crystal  space group  theory  compression modulus [GPa]
As1 In2 P1  R$\bar{3}$m  GFN1-xTB (tight binding)  96